First-principles data

## VPb2 [No. 180]
MACE-MPA-0 (machine-learned potential) results
remark: not the ground state; doubtful: it relaxed to a cell whose proportions differ from the given one's by over 8%
lowest optical phonon frequency at Γ (imaginary shown as negative): 24.73 cm-1